First-principles data

Task: estimate the rev-vdW-DF2 result for hexagonal boron nitride (BN) (P-6m2, no. 187) (biaxially strained by -1% in the (0001) plane).
Answer: E(ε) − E(0) 6.269 meV/atom and ⟨σ∥⟩ (tension positive) -11.37 GPa

Task: estimate the BLYP result for trigonal BaAlGeH (P3m1, no. 156) (biaxially strained by +1% in the (0001) plane).
Answer: E(ε) − E(0) 1.562 meV/atom and ⟨σ∥⟩ (tension positive) 1.091 GPa

Q: What does LDA give for 4H-silver (P63/mmc, no. 194) (biaxially strained by -4.5% in the (0001) plane) (remark: doubtful)?
A: The E(ε) − E(0) is 67.15 meV/atom.

Task: estimate the GFN1-xTB (tight binding) result for w-indium nitride (under uniaxial strain of +3.6% in the [11-20] direction).
Answer: E(ε) − E(0) 5.891 meV/atom and uniaxial normal stress (compression negative) 3.049 GPa

Q: What does PET-OMAD-S+D3(BJ) (machine-learned potential) give for zinc blende gallium arsenide (biaxially strained by -3% in the (001) plane)?
A: The E(ε) − E(0) is 13.71 meV/atom and the ⟨σ∥⟩ (tension positive) is -3.431 GPa.

Q: What does rigid-ion Morse (force field) give for rhombohedral MgZnO2 (R-3m, no. 166) (biaxially strained by +1.5% in the (0001) plane)?
A: The E(ε) − E(0) is 4.636 meV/atom and the ⟨σ∥⟩ (tension positive) is 5.199 GPa.

Q: What does PET-OMAD-S+D3(BJ) (machine-learned potential) give for wurtzite zinc telluride (ε = +2.4% along [0001], all other strain components zero)?
A: The E(ε) − E(0) is 4.862 meV/atom and the uniaxial normal stress (compression negative) is 2.343 GPa.

Q: What does PET-MAD-S 1.6 (machine-learned potential) give for 2H-aluminum nitride ((10-10) plane strained biaxially by +1%, remaining dimensions unchanged)?
A: The E(ε) − E(0) is 2.958 meV/atom and the ⟨σ∥⟩ (tension positive) is 4.450 GPa.

Q: What does MACE-MPA-0 (machine-learned potential) give for CsCl-type TiRu ((001) plane strained biaxially by +1%, remaining dimensions unchanged)?
A: The E(ε) − E(0) is 4.866 meV/atom and the ⟨σ∥⟩ (tension positive) is 5.202 GPa.

Task: estimate the LDA result for Pb2SnS2Se (I4/mmm) (+1.5% biaxial strain in the (001) plane).
Answer: E(ε) − E(0) 5.394 meV/atom and ⟨σ∥⟩ (tension positive) 2.262 GPa

Q: What does MACE-MPA-0 (machine-learned potential) give for bcc sodium (shear strain of +2.25% between the [110] and [001] directions)?
A: The E(ε) − E(0) is 0.350 meV/atom and the shear component of the stress tensor is 0.136 GPa.

Task: estimate the GFN1-xTB (tight binding) result for 6H-silicon carbide (P63mc, no. 186) (biaxially strained by +0.8% in the (11-20) plane).
Answer: E(ε) − E(0) 2.021 meV/atom and ⟨σ∥⟩ (tension positive) 3.554 GPa

Q: What does LAK give for Mg3Sb2 (P-3m1) (+1.5% biaxial strain in the (0001) plane)?
A: The E(ε) − E(0) is 3.886 meV/atom and the ⟨σ∥⟩ (tension positive) is 1.515 GPa.

Q: What does GGA-PBEsol give for rhombohedral KNbO3 (R3m) (+0.5% uniaxial strain along [0001])?
A: The E(ε) − E(0) is 0.155 meV/atom and the uniaxial normal stress (compression negative) is 1.029 GPa.

Q: What does PET-OMAD-S (machine-learned potential) give for rhombohedral InAlN2 (R3m, no. 160) (biaxially strained by -0.8% in the (0001) plane)?
A: The E(ε) − E(0) is 1.653 meV/atom and the ⟨σ∥⟩ (tension positive) is -2.616 GPa.

Q: What does GGA-PBEsol give for rhombohedral GaBAs2 (R3m, no. 160) ((0001) plane strained biaxially by -2.25%, remaining dimensions unchanged)?
A: The E(ε) − E(0) is 14.40 meV/atom and the ⟨σ∥⟩ (tension positive) is -5.495 GPa.

Q: What does EAM (force field) give for L10 AuCu ((001) plane strained biaxially by +1.5%, remaining dimensions unchanged)?
A: The E(ε) − E(0) is 5.733 meV/atom and the ⟨σ∥⟩ (tension positive) is 4.144 GPa.

Task: estimate the GGA-PBE result for tetragonal InAl2NAs2 (I-4m2, no. 119) ((001) plane strained biaxially by +2%, remaining dimensions unchanged).
Answer: E(ε) − E(0) 9.267 meV/atom and ⟨σ∥⟩ (tension positive) 3.597 GPa

Task: estimate the PET-OMAD-S+D3(BJ) (machine-learned potential) result for wurtzite zinc oxide (ε = +2% along [0001], all other strain components zero).
Answer: E(ε) − E(0) 3.131 meV/atom and uniaxial normal stress (compression negative) 4.283 GPa

Task: estimate the r2SCAN+D3(BJ) result for β-H2CdO2 (biaxially strained by -2.4% in the (0001) plane).
Answer: E(ε) − E(0) 5.898 meV/atom and ⟨σ∥⟩ (tension positive) -3.905 GPa

Q: What does EAM (force field) give for body-centered cubic niobium (ε = -3% along [110], all other strain components zero)?
A: The E(ε) − E(0) is 11.97 meV/atom and the uniaxial normal stress (compression negative) is -7.496 GPa.

Task: estimate the CHGNet 0.3.0 (machine-learned potential) result for tetragonal ScAlN2 (P4/mmm, no. 123) (under uniaxial strain of -0.5% in the [110] direction).
Answer: E(ε) − E(0) 0.142 meV/atom and uniaxial normal stress (compression negative) -0.751 GPa

Task: estimate the PET-MAD-S 1.6 (machine-learned potential) result for clausthalite (lead selenide) ((001) plane strained biaxially by -2.4%, remaining dimensions unchanged).
Answer: E(ε) − E(0) 14.63 meV/atom and ⟨σ∥⟩ (tension positive) -3.571 GPa

Q: What does PET-OMAD-S (machine-learned potential) give for SnGeSi4 (I-4m2) (+4.5% biaxial strain in the (001) plane, other dimensions held)?
A: The E(ε) − E(0) is 42.41 meV/atom and the ⟨σ∥⟩ (tension positive) is 6.100 GPa.

Task: estimate the PET-OMAD-S (machine-learned potential) result for Ni2Ga3 (P-3m1) (+2% biaxial strain in the (0001) plane).
Answer: E(ε) − E(0) 8.400 meV/atom and ⟨σ∥⟩ (tension positive) 4.777 GPa

Task: estimate the GGA-PBEsol result for cubic barium fluoride (Fm-3m, no. 225) (under uniaxial strain of -2.4% in the [001] direction).
Answer: E(ε) − E(0) 2.359 meV/atom and uniaxial normal stress (compression negative) -1.596 GPa

Task: estimate the PET-MAD-S 1.6 (machine-learned potential) result for delta′-niobium nitride ((0001) plane strained biaxially by +2.4%, remaining dimensions unchanged).
Answer: E(ε) − E(0) 24.61 meV/atom and ⟨σ∥⟩ (tension positive) 14.81 GPa

Task: estimate the PW91 result for cubic ZrPtGe (F-43m, no. 216) (under uniaxial strain of -1% in the [110] direction).
Answer: E(ε) − E(0) 1.011 meV/atom and uniaxial normal stress (compression negative) -1.609 GPa

Q: What does PET-OMat-S (machine-learned potential) give for rhombohedral barium nitride hydride (Ba2NH) (R-3m, no. 166) (biaxially strained by -1% in the (0001) plane)?
A: The E(ε) − E(0) is 1.228 meV/atom and the ⟨σ∥⟩ (tension positive) is -0.807 GPa.

Task: estimate the r2SCAN+D3(BJ) result for 2H-tin disulfide (P-3m1, no. 164) (biaxially strained by +1% in the (0001) plane).
Answer: E(ε) − E(0) 2.047 meV/atom and ⟨σ∥⟩ (tension positive) 1.571 GPa

Task: estimate the PET-OMAD-S (machine-learned potential) result for 2H-zinc sulphide (biaxially strained by +1.5% in the (0001) plane).
Answer: E(ε) − E(0) 3.987 meV/atom and ⟨σ∥⟩ (tension positive) 2.179 GPa

Task: estimate the SevenNet-l3i5 (machine-learned potential) result for face-centered cubic lithium metal (biaxially strained by +1.2% in the (110) plane).
Answer: E(ε) − E(0) 0.385 meV/atom and ⟨σ∥⟩ (tension positive) 0.255 GPa